1. hexagonal Zn6Pt4La (P-6m2), Ag-on-Zn substitution (11-fold site), 1-in-18 replacement: HSE (remark: doubtful: it includes the strain energy of another functional's geometry) ΔE_sub 1.03 eV
2. rhombohedral Sn3P4(11-20) surface (R-3m), film 10.2 angstroms in thickness: GGA-PBEsol surface energy 0.54 J/m^2
3. monoclinic CuRh3 (C2/m), neutral O at an interstitial site, simulation box of 32 atoms: r²SCAN density of electronic states g(E) within roughly 0.4 eV on either side of the Fermi level 1.239 states/eV per atom
4. V4GeSiN2 (P-6m2), (11-20) surface, 7.3 Å film: vdW-DF3-opt2 (remark: doubtful: it includes the strain energy of another functional's geometry) surface energy 2.25 J/m^2
5. orthorhombic ZrS2 (Cmc2_1): rVV10 V/N 23.4 A^3/atom
6. monoclinic NbBa2Li3N4(001) surface (C2/c), film 14.3 angstroms in thickness: HSE ionization potential 3.45 eV
7. tetragonal SnRuCa (P4/nmm): GGA-PBEsol heat of formation -0.40 eV per atom
8. tetragonal NiPdPtCo(100) surface (I-4m2), film 5.6 angstroms in thickness: BLYP (remark: doubtful) spin polarization near EF -69.29 %
9. half-Heusler PtYbSb(110) surface, film 6.9 angstroms in thickness: SOGGA (remark: doubtful: it includes the strain energy of another functional's geometry) surface energy 0.97 J/m^2
10. hexagonal CoRh3 (P6_3/mmc), Pt-on-Rh substitution, 1-in-18 replacement: HSE (remark: doubtful: the cells may be in different spin or electronic states, so their differences needn't come from the stated change) density of electronic states g(E) within roughly 0.4 eV on either side of the Fermi level 0.612 states/eV per atom, spin polarization near EF -17.31 %, total spin moment ms of the cell 21.76 μ_B, largest single-site spin moment (m_max) 2.507 μ_B
11. Rh2InSn (I4/mmm), (100) surface, 4.4 Å film: rev-vdW-DF2 computed bandgap energy 0.00 eV
12. cubic Mo2Nb (Fd-3m): PET-OMat-S (machine-learned potential) isotropic Poisson ratio (VRH) 0.422, speed of sound (longitudinal, polycrystalline) 5.287 km s⁻¹, vt (polycrystal) 1.943 km s⁻¹, Debye characteristic temperature from elastic data 254.0 K
13. orthorhombic Ni2Mo (Cmcm): GGA-PBEsol (remark: without LO-TO splitting) ω_max(Γ) 283 cm-1
14. orthorhombic Zr3HfN2 (Amm2), O-on-N substitution (next to 1 Hf and 5 Zr), 1-in-8 replacement: r²SCAN ΔE_sub -1.67 eV
15. tetragonal Al5Ag (P4/mmm), Cd-on-Al substitution (site 1 of 3), 1-in-20 replacement: r2SCAN-L density of electronic states g(E) within roughly 0.4 eV on either side of the Fermi level 0.387 states/eV per atom
16. Ti6PdSb (Pm-3), Co substituting for Pd, 1 in 4: HSE density of electronic states g(E) within roughly 0.4 eV on either side of the Fermi level 0.681 states/eV per atom
17. trigonal Co2Fe7 (P-3m1): GGA-PBEsol lowest zone-center optical phonon frequency (negative if imaginary) 154.2 cm-1
18. trigonal Zn4CdMgO6 (P3), neutral vacancy on the Zn sublattice (site 2 of 2), simulation box of 36 atoms: PBEsol+SOC total spin moment ms of the cell 1.945 μ_B, largest single-site spin moment (m_max) 0.251 μ_B, maximum magnitude of the site-projected orbital moment 0.002 μ_B
19. 1T-TiSe2 (P-3m1), Pb substituting for Ti, 1 in 9: HSE density of electronic states g(E) within roughly 0.4 eV on either side of the Fermi level 0.165 states/eV per atom
20. tetragonal VYbO4(110) surface (I4_1/amd), film 7.4 angstroms in thickness: PET-OMat-S (machine-learned potential) surface energy 0.77 J/m^2
21. orthorhombic Zn2PdBa(001) surface (Cmcm), film 15.1 angstroms in thickness: HSE work function 3.30 eV
22. monoclinic RhCrV3Ta (Pm): r²SCAN mass per unit volume 9.809 g/cc, average nearest-neighbor distance ⟨dNN⟩ 2.583 Å, average distance between V and its 8 nearest neighbours 2.615 Å, average distance between Ta and its 8 nearest neighbours 2.637 Å
23. orthorhombic CuLuBaS3 (Cmcm): GGA-PBEsol heat of formation -1.75 eV per atom
24. orthorhombic PtFe5V2 (C222): r²SCAN (remark: doubtful) density of electronic states g(E) within roughly 0.4 eV on either side of the Fermi level 0.782 states/eV per atom, spin polarization near EF -58.08 %, largest single-site spin moment (m_max) 2.558 μ_B